Calculated properties

TASK on r²SCAN+rVV10 geometries gives 2H-phase MoTe₂ (P63/mmc) with 2.08% N-for-Te substitution (dopant concentration 5.4×10²⁰ cm⁻³) (bulk layered crystal, periodic array of neutral dopants, at the undoped r2SCAN+rVV10 lattice, no spin-orbit coupling) (remark: not checked against measurements; its carriers are neither clearly free nor bound; the valence band edge is ill-defined) an energy of the lowest minority-spin VBM-derived level relative to the undoped VBM of -0.269 eV, a minority-spin spectral weight of the lowest level of the split valence band edge of 44 %, a doping-induced valence-band-edge shift ΔEv for the second-lowest split component (minority spin) of 0.347 eV and a host VBM character of the second-lowest VBM-derived minority-spin level of 49 %.
r2SCAN gives 4H-SiC (P63mc) with In on 0.781% of the Si sites (3.8×10²⁰ cm⁻³) (periodic array of neutral dopants, site beside 4 C (hexagonal), at the undoped r2SCAN lattice, site symmetry 3m, no spin-orbit coupling) (remark: not checked against measurements; another form is close in energy, and other methods may prefer it; its carriers are neither clearly free nor bound; the valence band edge is ill-defined) a doping-induced valence-band-edge shift ΔEv for the lowest split component (majority spin) of -0.096 eV, a spectral weight of the lowest level of the split valence band edge (majority spin) of 40 %, a change in energy with doping of the next-to-lowest level split from the top of the valence band, for majority spin of 0.104 eV and a majority-spin spectral weight of the second-lowest level of the split valence band edge of 55 %.
TASK on r²SCAN geometries gives InAs (F-43m) with Cl on 3.12% of the As sites (5.6×10²⁰ cm⁻³) (periodic array of neutral dopants, at the undoped r2SCAN+rVV10 lattice, site symmetry mm2, no spin-orbit coupling) (remark: not checked against measurements; the host is distorted throughout the cell) an energy shift upon doping of the lowest component of the split valence band maximum of -0.097 eV, a spectral weight in the lowest-energy level arising from valence band edge splitting of 59 %, a change in energy with doping of the next-to-lowest level arising from valence band edge splitting of 0.050 eV and a weight of the second-lowest split VBM level in the spectral function of 28 %.
LAK on r²SCAN geometries predicts that Zn₂SnO₄ (P₄₁₂₂) with 6.25% of the Zn sites occupied by Al (1.5×10²¹ cm⁻³) (periodic array of neutral dopants, site beside 6 O, at the undoped r2SCAN lattice, site symmetry 2, no spin-orbit coupling) (remark: not checked against measurements) has an energy shift upon doping of the lowest component of the split valence band maximum of -0.463 eV, a spectral weight in the lowest-energy level arising from valence band edge splitting of 12 %, a change in energy with doping of the next-to-lowest level arising from valence band edge splitting of -0.053 eV, a weight of the second-lowest split VBM level in the spectral function of 45 %, a third-lowest valence band edge sublevel shift on doping of 0.036 eV and a weight of the third-lowest level split from the VBM of 29 %.
r2SCAN gives ZnO (P63mc) with Ti on 6.25% of the Zn sites (2.6×10²¹ cm⁻³) (periodic array of neutral dopants, at the undoped r2SCAN lattice, site symmetry m, no spin-orbit coupling) (remark: not checked against measurements; another form is close in energy, and other methods may prefer it) a doping-induced valence-band-edge shift ΔEv for the lowest split component (majority spin) of -0.592 eV, a spectral weight of the lowest level of the split valence band edge (majority spin) of 8 %, a change in energy with doping of the next-to-lowest level split from the top of the valence band, for majority spin of -0.024 eV and a majority-spin spectral weight of the second-lowest level of the split valence band edge of 73 %.
HSE06 on r²SCAN geometries predicts that diamond (Fd-3m) with 1.56% of the C atoms replaced by Sb (2.8×10²¹ cm⁻³) (periodic array of neutral dopants, at the undoped r2SCAN lattice, no spin-orbit coupling) (remark: not checked against measurements) has an energy shift upon doping of the lowest component of the split valence band maximum of -1.782 eV, a spectral weight in the lowest-energy level arising from valence band edge splitting of 8 %, a change in energy with doping of the next-to-lowest level arising from valence band edge splitting of 0.142 eV and a weight of the second-lowest split VBM level in the spectral function of 88 %.
LAK on r²SCAN geometries predicts that diamond (Fd-3m) with 3.12% of the C atoms replaced by Sn (5.5×10²¹ cm⁻³) (periodic array of neutral dopants, at the undoped r2SCAN lattice, no spin-orbit coupling) (remark: not checked against measurements) has an energy shift upon doping of the lowest component of the split valence band maximum of -1.482 eV, a spectral weight in the lowest-energy level arising from valence band edge splitting of 30 %, a change in energy with doping of the next-to-lowest level arising from valence band edge splitting of 0.863 eV and a weight of the second-lowest split VBM level in the spectral function of 60 %.
r2SCAN predicts that InP (F-43m) with Cl on 3.12% of the P sites (6.1×10²⁰ cm⁻³) (periodic array of neutral dopants, at the undoped r2SCAN+rVV10 lattice, site symmetry m, no spin-orbit coupling) (remark: not checked against measurements; the host is distorted throughout the cell) has an energy shift upon doping of the lowest component of the split valence band maximum of -0.296 eV, a spectral weight in the lowest-energy level arising from valence band edge splitting of 8 %, a change in energy with doping of the next-to-lowest level arising from valence band edge splitting of -0.087 eV, a weight of the second-lowest split VBM level in the spectral function of 59 %, a third-lowest valence band edge sublevel shift on doping of 0.110 eV and a weight of the third-lowest level split from the VBM of 23 %.